Q: What does HISS give for K1 Pb2 Rb1 S3 (space group No. 8) (remark: doubtful: the cell and its end members may not have kept one structure)?
A: The ΔH_mix relative to K₂Pb₂S₃ (C2/m) and Rb₂Pb₂S₃ (C2/m) is 0.252 meV/atom.